First-principles data

## amorphous InGaZnO4 of low density (5.53 g/cm³), Zn atom (neighbours O at 1.91, 1.99 and 1.99 Å; nearest metal Zn at 2.79 Å; 2.22 Å from the defect) at an O vacancy (charge +1; the missing O was bonded to 3 In and 1 Zn; nearest metals In at 1.9 Å, Zn at 2.2 Å, In at 2.5 Å, In at 2.8 Å and In at 2.9 Å)
r²SCAN results
remark: not checked against measurements; a learned potential made the glass; the isotropic part lacks core polarization; this form is never the stable one in HSE06
⁶⁷Zn Fermi contact coupling constant: 172 MHz
⁶⁷Zn hyperfine tensor eigenvalue closest to zero: 161 MHz
intermediate-magnitude principal value of the ⁶⁷Zn hyperfine tensor: 166 MHz
zinc-67 principal hyperfine parameter A of largest magnitude: 189 MHz